{"compound": "monoclinic Pt₂IrSc₃", "space_group": "C2/m, monoclinic", "method": "r²SCAN", "highest zone-centre vibration of the computed cell [cm⁻¹]": 309.1}
{"compound": "Li2TiO3", "space_group": "Cmmm", "method": "GGA-PBEsol", "highest zone-centre vibration of the computed cell [cm⁻¹]": 692.5}